1. InGaZnO4 with an amorphous structure, In atom (neighbours O at 2.08, 2.09, 2.13, 2.20 and 2.27 Å; nearest metal Zn at 3.11 Å; 2.35 Å from the defect) at an O vacancy (charge +2; the missing O was bonded to 3 In and 1 Zn; nearest metals In at 2.2 Å, In at 2.4 Å, Zn at 2.5 Å, In at 2.5 Å and Zn at 3.1 Å): r2SCAN ΔSCF (remark: not checked against measurements; a learned potential made the glass; without the cell's charged background, about 0.2 eV higher per unit of positive charge) In 3d core-level binding energy shift relative to the In average in the defect-free film 0.61 eV